A-type La2O3, nearest-neighbor Vac_O–Al_La pair, charge -2, spin 1, on the O site with 4 La at a mean 2.39 Å, about C1 symmetry, nucleus: O with 4 La at 2.32 to 2.43 Å, 4.65 Å from the atom with the most spin, mean of 2 alike; PBEsol on HSE06 geometries (remark: the ground state is unsure; probably depends on the cell's size); isotropic ¹⁷O hyperfine coupling a: -0.17 MHz; axial ¹⁷O hyperfine coupling b (A∥ = a + 2b): -1.55 MHz; quadrupole coupling eQVzz/h of ¹⁷O: 0.93 MHz; net spin on the atom (in its Voronoi cell): 0.071 electrons
alpha-Al2O3 (R-3c), nearest-neighbor Ga_Al–Cl_O pair, charge 0, spin 1/2, about C1 symmetry, nucleus: Ga with 3 O at 1.90 to 2.03 Å and 1 Cl at 2.43 Å, part of the defect and with the most spin; r2SCAN on HSE06 geometries (remark: this charge is never the stable one); quadrupole coupling eQVzz/h of ⁶⁹Ga: 39.9 MHz; net spin on the atom (in its Voronoi cell): 0.448 electrons